PBEsol predicts that the band of the symmetric C-H stretch of CH3 bonded to N (3 modes per cell) at the reacting site after the step Si-H* + Hf(NEtMe)4 → Si-Hf(NEtMe)3* + HNEtMe on Si(111):H with one H on every atop site (1.2 nm² cell) (remark: not checked against measurements; the product may have lower forms) has an integrated IR absorption intensity per cell, polarised along the surface normal of 9.9 km/mol.

PBEsol gives the band of the rock of CH3 bonded to N (the 2nd highest in wavenumber of 4 such; 2 modes per cell) at the reacting site before the step O-H* + O-SiMe2(NMe2)* → (O)2SiMe2* + HNMe2 (earlier: SiMe2(NMe2)2 binds at O-H and loses NMe2 as HNMe2) on a-SiO₂ terminated by OH at an areal density of 4.1 nm⁻² (1.5 nm² cell) (remark: not checked against measurements; one small patch, and a learned potential made the glass) an integrated IR absorption intensity per cell, polarised along the surface normal of 49 km/mol.